Computed values

Ba2 Li1 Ni1 (space group R3m, no. 160); AM05 (remark: doubtful: it includes the strain energy of another functional's geometry); formation energy: 0.14 eV/atom
Fe2 Pb1 S4 (space group I4/m, no. 87); DFT (r2SCAN); calculated band gap: 0.92 eV
In2 S1 Sn1 (space group R-3m, no. 166); HSE03; lowest optical phonon at the zone centre (negative if imaginary): 67.59 cm⁻¹
Cs2 F6 Na1 Rh1 (space group Fm-3m, no. 225), +4.5% biaxial strain in the (001) plane; DFT-LDA; volume: 16.2 Å³/atom
Ca1 Co2 Si2 (space group I4/mmm, no. 139), +2.4% biaxial strain in the (001) plane; hybrid DFT (HSE06); calculated band gap: 0.00 eV
Hg1 Pb3 Se2 Te2 (space group P3m1, no. 156); DFT (r2SCAN) (remark: without LO-TO splitting); highest zone-center phonon frequency: 157 cm-1
coloradoite (mercury telluride), +2% uniaxial strain along [111], other dimensions held; DFT (PBEsol); lowest optical phonon at the zone centre (negative if imaginary): 102.5 cm⁻¹
Ge1 Li2 S1 Se2 (space group Imm2, no. 44); RPA@r²SCAN; formation energy: -0.94 eV/atom
Cu1 Ga1 Hg2 S1 Se1 Te2 (space group P1, no. 1); hybrid DFT (HSE06); hole mass (harmonic mean over directions): 0.166 m_e; energy of mixing from CuHg2GaTe3S and CuHg2GaSe3S in the Cm structure: 2.215 meV/atom
Ca2 Cd3 Se4 Te1 (space group Cm, no. 8); DFT (PBEsol); highest zone-centre vibration of the computed cell: 202.0 cm⁻¹; hole mass (harmonic mean over directions): 0.506 m_e
TaAu4 (space group I4/m); WC; density of states within about 0.4 eV of the Fermi level: 0.660 states/eV per atom
ordered Ba₀.₅Ca₂.₅SrTa₂O₉ (space group P-6, no. 174); DFT (PBEsol) (remark: doubtful: the cell and its end members may not have kept one structure); energy of mixing from Ba3SrTa2O9 and Ca3SrTa2O9 in the P63/m structure: -4.893 meV/atom
Mg2Mn5STe6 (space group R3m), on the lattice of Mg2Zn5STe6; DFT (PBEsol); density of states within about 0.4 eV of the Fermi level: 0.500 states/eV per atom; spin polarisation near the Fermi level: -59.31 %; largest spin moment on one atom: 4.321 μB
Pb4ZnS3Se2 (space group R3m); DFT (PBEsol) (remark: without LO-TO splitting); highest zone-center phonon frequency: 236 cm-1
Al2 Mg1 O6 Ti1 (space group R3, no. 146); DFT (PBEsol); calculated band gap: 3.47 eV
Al1 B2 P2 Sb1 (space group P3m1, no. 156); BEEF-vdW (remark: doubtful); mean electron effective mass: 0.23 m_e
La1 Zn1 (space group R-3m, no. 166); DFT (r2SCAN); density: 6.433 g/cm³; mean distance to the nearest neighbour: 3.246 Å; mean distance from Zn to its 8 nearest neighbours: 3.248 Å
Cd4 Mg2 Se1 Te5 (space group P3m1, no. 156); DFT-LDA; hole mass (harmonic mean over directions): 0.212 m_e
ordered Ba₃Si₀.₅Ge₀.₅O (space group Imm2, no. 44), at 2 GPa; hybrid DFT (HSE06); lattice constant a: 7.450 Å; lattice constant b: 10.59 Å; lattice constant c: 7.471 Å; density: 5.389 g/cm³; mean distance to the nearest neighbour: 2.791 Å; mean distance from the Ba site to its 2 nearest neighbours: 2.685 Å
Al2 S2 Se1 (space group I4₁md, no. 109); DFT-LDA; static dielectric constant: 7.5
ordered K₀.₅Li₀.₅BeP (space group P-3m1, no. 164); PET-MAD-S 1.6 (machine-learned potential); volume: 17.3 Å³/atom
Mg5ZnO6 (space group P4/mmm); DFT (PBEsol) (remark: without LO-TO splitting); highest zone-center phonon frequency: 648 cm-1
Ga2 O11 Si3 Sn1 (space group P1, no. 1); r²SCAN+rVV10; volume: 13.4 Å³/atom
copper(I) tetracyanoborate (CuBC₄N₄) (space group P-43m, no. 215), +2.4% biaxial strain in the (111) plane, other dimensions held; DFT (PBEsol); energy relative to the unstrained cell: 7.977 meV/atom; mean in-plane stress, positive in tension: 3.263 GPa
Au1 Ga2 La3 (space group P4/mmm, no. 123), -0.75% biaxial strain in the (001) plane; DFT (r2SCAN); strain normal to the (001) plane: 1.027 %
Ce1 Fe1 Ge3 (space group I4mm, no. 107), at 7.5 GPa; SCAN+rVV10 (remark: doubtful: the average over energy may be far from the value at the Fermi level itself, and can even change the other way); density of states within about 0.2 eV of the Fermi level: 0.659 states/eV per atom
KGaSi (space group P-6m2); PBEsol0; calculated smallest direct gap: 1.571 eV
strontium aluminum niobate (Sr₂AlNbO₆) (space group I4/m, no. 87); AM05 (remark: doubtful: it includes the strain energy of another functional's geometry); formation energy: -2.98 eV/atom
C2 Ge1 Pb3 (space group Cm, no. 8); DFT (r2SCAN); volume: 22.6 Å³/atom
rock-salt indium phosphide (space group Fm-3m, no. 225), -2.25% uniaxial strain along [111], other dimensions held; M06-SX; calculated band gap: 0.00 eV; vs measured: unstrained InP (zincblende, F-43m): band gap = 1.42 eV (direct)
As3 Ga5 N2 (space group Imm2, no. 44); rev-vdW-DF2 (remark: doubtful: it includes the strain energy of another functional's geometry); formation energy: -0.20 eV/atom
Ir1 Si1 Y2 (space group Amm2, no. 38); DFT (PBEsol); density of states within about 0.2 eV of the Fermi level: 0.682 states/eV per atom; mean Fermi velocity: 3.115 10⁵ m/s; shear modulus (Hill average): 33.23 GPa; Young's modulus (Hill average): 89.92 GPa; Poisson's ratio (Hill average): 0.353; longitudinal speed of sound in a polycrystal: 4.339 km/s